| formula | functional | γ_surf [J/m^2] |
|---|---|---|
| TlSe-type In0.5Ga0.5Te (310) | r2SCAN | 0.2 |